Calculated properties

Formula	Space group	System	Method	Result
Y3Sc3AsTe5	Cm	-	DFT (r2SCAN)	density of electronic states g(E) within roughly 0.4 eV on either side of the Fermi level 0.493 states/eV per atom
Ge2 Se6 Te1	C2/m	-	r2SCAN+rVV10	a-axis lattice constant 16.20 Å; unit-cell parameter b 3.706 Å; length of lattice vector c 7.633 Å; theoretical density 5.590 g/cc; average nearest-neighbor distance 2.591 Å; β angle of the conventional unit cell 104.4 deg
Cr1 Ni9 Sc2	P4/mmm	-	PBEsol+DMFT	long-time d-shell moment in the paramagnet (maximum over sites) 1.676 Bohr magnetons; highest instantaneous on-site magnetic moment of the d electrons 2.608 Bohr magnetons; quasiparticle mass enhancement factor m*/m<sub>b</sub> 2.309
Mn1 O6 Ra1 Te1	P312	pressurized to 6 GPa	DFT (PBEsol)	theoretical bandgap 0.9 eV